Relaxed structures from a DFT study of these cases:
- a 2-atom Re cluster on θ-TaN(0001), with a full layer of NH in the places of the next N
- a single Re adatom on θ-TaN(0001), with a full layer of NH in the places of the next N
- a 3-atom Re cluster on θ-TaN(0001), with a full layer of NH in the places of the next N
- a 4-atom Re cluster on θ-TaN(0001), with a full layer of NH in the places of the next N
- a 5-atom Re cluster on θ-TaN(0001), with a full layer of NH in the places of the next N
- a 6-atom Re cluster on θ-TaN(0001), with a full layer of NH in the places of the next N

They can include metastable forms and reference structures, such as a clean host or a free molecule. Learned potentials proposed many of the starting structures, and made any amorphous part.

A slab (H12N48Re6Ta48, net moment 1.3 μB), relaxed in r2SCAN+rVV10 with the first 36 atoms held:
114
Lattice="10.1499 0 0 -5.0749 8.79 0 0 0 29.4" pbc="T T F"
Ta 0 0 2
Ta 5.075 0 2
Ta 2.537 1.465 2
Ta 7.612 1.465 2
Ta 0 2.93 2
Ta 5.075 2.93 2
Ta -2.538 4.395 2
Ta 2.537 4.395 2
Ta 0 5.86 2
Ta 5.075 5.86 2
Ta -2.538 7.325 2
Ta 2.537 7.325 2
N 3.383 0 3.44
N 8.458 0 3.44
N 0.846 1.465 3.44
N 5.921 1.465 3.44
N -1.692 2.93 3.44
N 3.383 2.93 3.44
N 0.846 4.395 3.44
N 5.921 4.395 3.44
N -1.692 5.86 3.44
N 3.383 5.86 3.44
N -4.229 7.325 3.44
N 0.846 7.325 3.44
Ta 0 0 4.88
Ta 5.075 0 4.88
Ta 2.537 1.465 4.88
Ta 7.612 1.465 4.88
Ta 0 2.93 4.88
Ta 5.075 2.93 4.88
Ta -2.538 4.395 4.88
Ta 2.537 4.395 4.88
Ta 0 5.86 4.88
Ta 5.075 5.86 4.88
Ta -2.538 7.325 4.88
Ta 2.537 7.325 4.88
N 3.384 0.001 6.316
N 8.458 0.001 6.316
N 0.847 1.465 6.315
N 5.921 1.465 6.317
N 3.385 2.929 6.317
N 8.457 2.928 6.315
N 0.846 4.395 6.315
N 5.919 4.394 6.315
N -1.692 5.861 6.315
N 3.383 5.859 6.314
N -4.229 7.326 6.314
N 0.844 7.325 6.314
Ta 0.001 0.004 7.769
Ta 5.076 0.001 7.769
Ta 2.54 1.465 7.771
Ta 7.612 1.465 7.774
Ta 0.001 2.928 7.768
Ta 5.078 2.927 7.775
Ta 2.538 4.392 7.768
Ta 7.61 4.392 7.763
Ta -0.005 5.857 7.767
Ta 5.072 5.862 7.769
Ta -2.54 7.327 7.768
Ta 2.535 7.326 7.764
N 3.387 0.006 9.183
N 8.457 0.01 9.183
N 0.854 1.472 9.178
N 5.933 1.464 9.191
N 3.394 2.921 9.187
N 8.459 2.92 9.183
N 0.841 4.386 9.178
N 5.922 4.392 9.179
N -1.706 5.854 9.171
N 3.379 5.859 9.171
N -4.235 7.337 9.177
N 0.832 7.326 9.176
Ta 0.018 0.007 10.641
Ta 0.026 2.939 10.641
Ta 2.549 4.381 10.641
Ta 7.594 4.404 10.618
Ta -0.024 5.858 10.641
Ta 5.073 5.866 10.639
Ta -2.546 7.33 10.642
Ta 2.526 7.325 10.618
Ta -0.005 8.78 10.637
Ta 2.556 1.464 10.651
Ta 7.608 1.454 10.674
Ta 5.074 2.925 10.667
N -1.609 2.924 11.945
N 3.377 2.942 11.894
N 0.866 4.444 11.862
N 5.921 4.413 11.87
N -1.693 5.861 11.873
N 3.378 5.867 11.865
N 0.85 7.314 11.868
N 5.916 7.32 11.876
N 3.408 8.729 11.851
N -1.695 8.783 11.902
N 0.766 1.467 12.079
N 5.888 1.529 12.134
H 5.241 0.824 12.58
H -1.991 3.692 12.553
H 1.592 1.426 12.695
H 3.477 8.431 12.833
H 3.426 2.99 12.906
H 0.917 4.439 12.885
H 5.908 4.433 12.893
H 3.361 5.845 12.879
H -1.698 5.855 12.891
H 0.871 7.272 12.882
H 5.896 7.347 12.891
H -1.727 8.696 12.913
Re -0.7 1.939 13.523
Re 6.869 1.781 13.893
Re 8.275 0.245 14.955
Re -0.422 3.641 14.961
Re 7.18 3.726 15.091
Re 8.46 2.089 16.329

A slab (H12N48Re6Ta48, net moment 5.5 μB), relaxed in r2SCAN+rVV10 with the first 36 atoms held:
114
Lattice="10.1499 0 0 -5.0749 8.79 0 0 0 29.4" pbc="T T F"
Ta 0 0 2
Ta 5.075 0 2
Ta 2.537 1.465 2
Ta 7.612 1.465 2
Ta 0 2.93 2
Ta 5.075 2.93 2
Ta -2.538 4.395 2
Ta 2.537 4.395 2
Ta 0 5.86 2
Ta 5.075 5.86 2
Ta -2.538 7.325 2
Ta 2.537 7.325 2
N 3.383 0 3.44
N 8.458 0 3.44
N 0.846 1.465 3.44
N 5.921 1.465 3.44
N -1.692 2.93 3.44
N 3.383 2.93 3.44
N 0.846 4.395 3.44
N 5.921 4.395 3.44
N -1.692 5.86 3.44
N 3.383 5.86 3.44
N -4.229 7.325 3.44
N 0.846 7.325 3.44
Ta 0 0 4.88
Ta 5.075 0 4.88
Ta 2.537 1.465 4.88
Ta 7.612 1.465 4.88
Ta 0 2.93 4.88
Ta 5.075 2.93 4.88
Ta -2.538 4.395 4.88
Ta 2.537 4.395 4.88
Ta 0 5.86 4.88
Ta 5.075 5.86 4.88
Ta -2.538 7.325 4.88
Ta 2.537 7.325 4.88
N 8.457 0 6.318
N 0.843 1.466 6.316
N 5.923 1.463 6.313
N -1.693 2.931 6.319
N 3.38 2.931 6.313
N 0.847 4.394 6.319
N 5.922 4.398 6.315
N -1.691 5.859 6.317
N 3.384 5.86 6.319
N 0.849 7.323 6.316
N 5.919 7.325 6.317
N -1.693 8.789 6.314
Ta 10.144 0.001 7.767
Ta 2.531 1.463 7.763
Ta 7.61 1.468 7.774
Ta -0.005 2.933 7.774
Ta 5.074 2.93 7.75
Ta -2.538 4.397 7.774
Ta 2.541 4.395 7.774
Ta 0.004 5.856 7.767
Ta 5.076 5.861 7.774
Ta -2.54 7.321 7.767
Ta 2.542 7.322 7.775
Ta 0.001 8.783 7.762
N 8.45 0.006 9.193
N 0.826 1.472 9.18
N 5.922 1.458 9.165
N 3.376 2.928 9.164
N 8.444 2.946 9.2
N 0.856 4.391 9.194
N 5.926 4.403 9.182
N -1.689 5.856 9.187
N 3.403 5.856 9.2
N 0.862 7.311 9.18
N 5.915 7.326 9.188
N -1.7 8.778 9.174
Ta 10.128 0.028 10.633
Ta 2.522 1.463 10.625
Ta 5.05 2.887 10.57
Ta 0.035 5.855 10.633
Ta -2.524 7.351 10.642
Ta 0.006 8.776 10.624
Ta 7.608 1.465 10.672
Ta -0.009 2.939 10.657
Ta -2.521 4.401 10.661
Ta 2.539 4.392 10.672
Ta 5.071 5.877 10.661
Ta 2.549 7.321 10.658
N 3.408 0.041 11.864
N 5.894 1.444 11.866
N 0.845 1.476 11.89
N 3.379 2.897 11.868
N 5.877 4.317 11.95
N 0.837 4.387 11.902
N 0.854 7.33 11.889
N 3.381 8.779 11.902
N -1.677 5.935 11.958
N -4.173 7.377 11.956
N 8.306 2.924 12.132
N 3.455 5.725 12.132
H 5.368 3.425 12.383
H -0.998 2.817 12.712
H -0.936 5.867 12.668
H 2.942 6.405 12.714
H -4.6 7.986 12.667
H 3.419 0.062 12.877
H 8.439 0.051 12.915
H 5.798 1.377 12.875
H 0.917 1.47 12.901
H 3.37 2.779 12.877
H 0.9 4.405 12.914
H 0.813 7.389 12.901
Re -3.184 6.211 13.438
Re 7.043 3.772 13.721
Re 4.819 5.052 13.719
Re -2.333 5.113 15.483
Re 5.586 6.395 15.482
Re 5.716 4.04 15.821

A slab (H12N48Re6Ta48, net moment 1.1 μB), relaxed in RPBE with the first 36 atoms held:
114
Lattice="10.1499 0 0 -5.0749 8.79 0 0 0 29.4" pbc="T T F"
Ta 0 0 2
Ta 5.075 0 2
Ta 2.537 1.465 2
Ta 7.612 1.465 2
Ta 0 2.93 2
Ta 5.075 2.93 2
Ta -2.538 4.395 2
Ta 2.537 4.395 2
Ta 0 5.86 2
Ta 5.075 5.86 2
Ta -2.538 7.325 2
Ta 2.537 7.325 2
N 3.383 0 3.44
N 8.458 0 3.44
N 0.846 1.465 3.44
N 5.921 1.465 3.44
N -1.692 2.93 3.44
N 3.383 2.93 3.44
N 0.846 4.395 3.44
N 5.921 4.395 3.44
N -1.692 5.86 3.44
N 3.383 5.86 3.44
N -4.229 7.325 3.44
N 0.846 7.325 3.44
Ta 0 0 4.88
Ta 5.075 0 4.88
Ta 2.537 1.465 4.88
Ta 7.612 1.465 4.88
Ta 0 2.93 4.88
Ta 5.075 2.93 4.88
Ta -2.538 4.395 4.88
Ta 2.537 4.395 4.88
Ta 0 5.86 4.88
Ta 5.075 5.86 4.88
Ta -2.538 7.325 4.88
Ta 2.537 7.325 4.88
N 8.457 0 6.339
N 0.843 1.467 6.337
N 5.923 1.463 6.335
N -1.693 2.931 6.34
N 3.38 2.931 6.335
N 0.846 4.394 6.339
N 5.922 4.398 6.338
N -1.692 5.859 6.339
N 3.384 5.86 6.34
N 0.848 7.324 6.337
N 5.919 7.324 6.339
N -1.693 8.789 6.335
Ta 10.145 0.001 7.81
Ta 2.532 1.463 7.806
Ta 7.61 1.468 7.817
Ta -0.005 2.933 7.818
Ta 5.075 2.93 7.796
Ta -2.538 4.397 7.821
Ta 2.541 4.395 7.817
Ta 0.003 5.856 7.81
Ta 5.077 5.861 7.821
Ta -2.54 7.322 7.812
Ta 2.542 7.322 7.818
Ta 0.001 8.784 7.806
N 0.826 1.472 9.243
N 5.922 1.461 9.23
N 3.379 2.93 9.23
N 0.861 7.312 9.243
N -1.7 8.776 9.238
N 8.45 0.007 9.258
N 8.445 2.945 9.264
N 0.856 4.391 9.258
N 5.926 4.404 9.251
N -1.69 5.856 9.256
N 3.403 5.856 9.264
N 5.916 7.325 9.256
Ta 10.132 0.024 10.717
Ta 2.522 1.463 10.706
Ta -0.009 2.94 10.742
Ta 5.053 2.893 10.662
Ta 0.03 5.857 10.717
Ta -2.524 7.348 10.733
Ta 2.55 7.323 10.742
Ta 0.006 8.776 10.706
Ta 7.609 1.466 10.76
Ta -2.523 4.399 10.759
Ta 2.54 4.393 10.76
Ta 5.071 5.875 10.759
N 3.406 0.04 11.97
N 5.891 1.44 11.97
N 0.845 1.477 11.995
N 3.377 2.892 11.97
N 0.836 4.386 12.01
N 0.856 7.33 11.995
N 3.38 8.777 12.009
N 5.883 4.329 12.092
N -1.69 5.922 12.077
N -4.177 7.358 12.077
N 8.293 2.918 12.274
N 3.455 5.711 12.273
H 5.369 3.44 12.511
H -0.984 2.792 12.817
H -0.945 5.819 12.784
H 2.909 6.404 12.817
H 5.511 7.951 12.784
H 3.426 0.075 12.988
H 8.431 0.053 13.025
H 5.809 1.388 12.986
H 0.921 1.465 13.011
H 3.372 2.795 12.986
H 0.905 4.398 13.025
H 0.808 7.39 13.011
Re -3.157 6.253 13.655
Re 7.065 3.789 13.907
Re 4.824 5.083 13.907
Re -2.316 5.123 15.714
Re 5.594 6.417 15.714
Re 5.707 4.026 16.018
